Simulation summary

Calculations on a V_N (q = 0) center in Hf2 N3 Rb1 (I4/mmm) (N-rich limit) with r2SCAN meta-GGA yield a defect formation energy of 4.30 eV. With r2SCAN meta-GGA, we obtain for a neutral W vacancy in LiHoW2O8 (P2/c) (W-rich) a defect formation energy of 13.17 eV. Calculations on a V_N (q = 0) center in Eu1 La1 N2 (R-3m) (N-rich limit) with r2SCAN+rVV10 yield a defect formation energy of 0.66 eV. Calculations on a V_Ag (q = 0) center in Ag2 Ga1 In1 Se4 (I-4) (Ag-rich limit) with r2SCAN+rVV10 yield a defect formation energy of 0.59 eV. With r2SCAN meta-GGA, we obtain for a neutral Cd vacancy in Cd2TiO4 (Pbam) (Cd-rich) a defect formation energy of 4.58 eV. Calculations on a neutral N vacancy in KNa2BN2 (I4/mmm) (N-rich) with r2SCAN meta-GGA yield a defect formation energy of 3.91 eV. Calculations on a V_Se (q = 0) center in Al2 Se6 Zn3 (R3) (Se-rich limit) with r2SCAN+rVV10 yield a defect formation energy of 2.66 eV. With r2SCAN+rVV10, we obtain for a V_Te (q = 0) center in Be1 Te2 Zn1 (I-42d) (Te-rich limit) a defect formation energy of 3.61 eV. With r2SCAN meta-GGA, we obtain for a Vac_Ta (q = 0) center in I6 Ta1 V1 (P-31m) (Ta-rich limit) a defect formation energy of 2.40 eV. With r2SCAN meta-GGA, we obtain for a V_Ca (q = 0) center in Ag2 Ca1 (P63/mmc) (Ca-rich limit) a defect formation energy of 0.99 eV. Calculations on a neutral Cu vacancy in Cu3TaTe4 (P-43m) (Cu-rich) with r2SCAN meta-GGA yield a defect formation energy of 0.95 eV. Calculations on a V_Mg (q = 0) center in Au2 Mg3 Sn1 (P4/mmm) (Mg-rich limit) with r2SCAN meta-GGA yield a defect formation energy of 1.14 eV.